Task: estimate the r2SCAN+rVV10 result for a (100)-oriented MgCN2 surface (space group No. 122).
Answer: surface formation energy 0.7 J/m^2

Q: What does DFT-r2SCAN give for the (210) surface of Zr6CN2 (space group P42/mnm)?
A: The surface formation energy is 2.1 J/m^2.

Task: estimate the DFT-r2SCAN result for a (201)-oriented Hf2ZrSi2 surface (space group No. 127).
Answer: surface formation energy 2.0 J/m^2

Task: estimate the DFT-r2SCAN result for a (110)-oriented Li16Ta15SbO48 surface (space group No. 8) (remark: may be polar).
Answer: surface formation energy 1.2 J/m^2

Q: What does r2SCAN+rVV10 give for the (110) surface of Ga3AlSb4 (space group P-43m)?
A: The surface formation energy is 0.7 J/m^2.

Task: estimate the DFT-r2SCAN result for the (01-12) surface of Sr3Ga4O9 (space group R32) (remark: perhaps lowered by a distortion).
Answer: surface formation energy 0.7 J/m^2

Q: What does DFT-r2SCAN give for a (021)-oriented YGe2 surface (space group No. 63)?
A: The surface formation energy is 0.9 J/m^2.

Q: What does DFT-r2SCAN give for a (100)-oriented MgSnN2 surface (space group No. 33)?
A: The surface formation energy is 1.8 J/m^2.

Task: estimate the DFT-r2SCAN result for the (10-17) surface of AgZnAl2 (space group R-3m).
Answer: surface formation energy 0.8 J/m^2

Task: estimate the DFT-r2SCAN result for a (130)-oriented BaHoAgTe3 surface (space group No. 63).
Answer: surface formation energy 0.4 J/m^2

Q: What does r2SCAN+rVV10 give for a (010)-oriented ordered Bi2Te2.5S0.5 surface (space group No. 8)?
A: The surface formation energy is 0.6 J/m^2.

Q: What does DFT-r2SCAN give for the (10-11) surface of Hf3ZrN4 (space group P63/mmc)?
A: The surface formation energy is 2.2 J/m^2.

Task: estimate the r2SCAN+U+rVV10 result for a (011)-oriented TiVO4 surface (space group No. 20).
Answer: surface formation energy 1.1 J/m^2

Task: estimate the DFT-r2SCAN result for the (001) surface of PdTlAs (space group C2/m).
Answer: surface formation energy 0.1 J/m^2

Task: estimate the DFT-r2SCAN result for a (100)-oriented DyFe4Al8 surface (space group No. 139).
Answer: surface formation energy 1.6 J/m^2

Task: estimate the DFT-r2SCAN result for a (321)-oriented TlGaTe2 surface (space group No. 140).
Answer: surface formation energy 0.2 J/m^2

Task: estimate the DFT-r2SCAN result for a (0001)-oriented LuNiP surface (space group No. 194) (ISPIN = 1).
Answer: surface formation energy 2.1 J/m^2

Q: What does r2SCAN+rVV10 give for a (10-1)-oriented Nb2Se2S surface (space group No. 11)?
A: The surface formation energy is 0.4 J/m^2.

Task: estimate the r2SCAN+rVV10 result for a (13-1)-oriented MnAsS3 surface (space group No. 12).
Answer: surface formation energy 0.6 J/m^2

Q: What does DFT-r2SCAN give for a (103)-oriented Ti5Si2Sb surface (space group No. 140)?
A: The surface formation energy is 2.0 J/m^2.

Q: What does DFT-r2SCAN give for the (20-21) surface of ScIr3B2 (space group P6/mmm) (remark: perhaps lowered by a distortion)?
A: The surface formation energy is 2.0 J/m^2.

Task: estimate the DFT-r2SCAN result for a (0001)-oriented Al3BC3 surface (space group No. 185) (remark: may be polar).
Answer: surface formation energy 2.1 J/m^2

Q: What does DFT-r2SCAN give for a (11-20)-oriented Fe2SiO4 surface (space group No. 160)?
A: The surface formation energy is 1.7 J/m^2.

Q: What does DFT-r2SCAN give for a (131)-oriented Ga5Ge surface (space group No. 65)?
A: The surface formation energy is 0.3 J/m^2.